{"formula": "Cu2MnSiTe4", "sg": "I-42m", "case": "at 4 GPa", "xc": "revPBE", "DOS within ~0.2 eV of EF [states/eV per atom]": 0.147, "DOS spin polarization near EF [%]": -1.28, "maximum local spin moment [Bohr magnetons]": 3.942}
{"formula": "Cs2TiWCl6", "sg": "P-3m1, No. 164", "xc": "PBE", "DOS within ~0.2 eV of EF [states/eV per atom]": 0.280}
{"formula": "B4N3Sb", "sg": "Pmm2, No. 25", "xc": "r2SCAN", "DOS within ~0.2 eV of EF [states/eV per atom]": 0.272}
{"formula": "TiNbC2", "sg": "R-3m", "case": "+1.8% shear strain between [1-100] and [11-20]", "xc": "LAK", "DOS within ~0.2 eV of EF [states/eV per atom]": 0.294, "average Fermi velocity [10⁵ m/s]": 6.663}
{"formula": "nickel (Ni)", "sg": "Fm-3m, No. 225", "case": "-1% biaxial strain in the (111) plane", "xc": "PBEsol", "DOS within ~0.2 eV of EF [states/eV per atom]": 1.619, "average Fermi velocity [10⁵ m/s]": 2.870, "DOS spin polarization near EF [%]": -79.28, "maximum local spin moment [Bohr magnetons]": 0.613, "energy relative to the unstrained structure [meV atom⁻¹]": 3.340, "average of the two in-plane principal stresses (tension taken as positive) [GPa]": -5.134, "measured": "unstrained Ni (fcc, Fm-3m): ordered moment = 0.6 μB (for Ni, 0 K, neutron diffraction)"}
{"formula": "LiTaF3", "sg": "P63/mmc, No. 194", "case": "-1.6% uniaxial strain along [1-100]", "xc": "PBE", "DOS within ~0.2 eV of EF [states/eV per atom]": 0.913, "energy relative to the unstrained structure [meV atom⁻¹]": 0.063, "uniaxial tensile stress (negative in compression) [GPa]": -0.102}
{"formula": "ZrPdAuIn", "sg": "P4mm, No. 99", "xc": "PBE", "DOS within ~0.2 eV of EF [states/eV per atom]": 0.456, "average Fermi velocity [10⁵ m/s]": 5.163}
{"formula": "InAuCu", "sg": "Imma, No. 74", "xc": "PBEsol", "DOS within ~0.2 eV of EF [states/eV per atom]": 0.356}
{"formula": "LaZn5", "sg": "P6/mmm", "xc": "PBE", "DOS within ~0.2 eV of EF [states/eV per atom]": 0.397}
{"formula": "RuMoSi4", "sg": "P4/mmm", "xc": "r2SCAN", "DOS within ~0.2 eV of EF [states/eV per atom]": 0.296}
{"formula": "Ge2As2O5", "sg": "P-3m1", "case": "on the lattice of Ge2V2O5", "xc": "LDA", "DOS within ~0.2 eV of EF [states/eV per atom]": 0.751}
{"formula": "FePt2Ni", "sg": "P4/mmm, No. 123", "xc": "PBEsol", "remark": "doubtful", "DOS within ~0.2 eV of EF [states/eV per atom]": 0.869}